First-principles data

HSE06 hybrid DFT predicts that a defect pair of H in an interstitial position and Fe in an interstitial position in diamond cubic silicon (spin-3/2 center with charge 0, near-Cs symmetry) has a spin population summed over all Fe atoms of 2.78 electrons, a spin population summed over all H atoms of 0.02 electrons and a spin population summed over all Si atoms of 0.21 electrons.